We ran DFT-PBEsol on trigonal Zr-Ta-Rh compound ZrTa2Rh9 in P-3m1 (uniaxially strained by -2% along [11-20]) and found that its V/N is 14.3 Å3/atom.
When xenotime-type scandium arsenate is calculated with DFT-PBEsol, the V/N is 11.6 Å3/atom.
When monoclinic Mo2 Se1 Te7 W2 in Pm is calculated with rVV10, the V/N is 26.0 Å3/atom.
When trigonal Mg3N2 (magnesium nitride) in P-3m1 is calculated with PET-MAD-S 1.6 (machine-learned potential), the V/N is 11.4 Å3/atom.
We ran DFT-HSE06 on trigonal CaScCu2Ge2 (calcium scandium copper germanide) in P-3m1 and found that its V/N is 18.5 Å3/atom.
We ran r2SCAN+D3(BJ) on monoclinic Bi1 Cl4 Sc3 Se4 in Cm and found that its V/N is 26.3 Å3/atom.
We ran r2SCAN+D3(BJ) on orthorhombic ZnBiBr (zinc bismuth bromide) in Cmcm and found that its V/N is 31.1 Å3/atom.
When rhombohedral Ta-Be-Nb compound Ta2BeNb3 in R-3m is calculated with OFR2, the V/N is 16.6 Å3/atom.